{"compound": "IrAg7", "space_group": "Fm-3m, #225", "system": "at a pressure of 12 GPa", "method": "HLE17", "density of states within about 0.2 eV of the Fermi energy [states/eV per atom]": 0.286}